Computed values

A neutral hafnium vacancy (4-fold site) in monoclinic Hf3 S5 Te3 Zr1 (space group Pm, no. 6) (24 atoms per supercell) was studied in rVV10 (remark: doubtful), where its total magnetization of the cell equals 0.225 μB and its highest spin moment of any atom equals 0.048 μB.
Within DFT (PBEsol), a (11-20)-oriented surface of trigonal Al2 In1 P2 Sb1 (space group P3m1, no. 156) (6.1 Å thick) is found to have an ionization potential (IP) of 5.0 eV.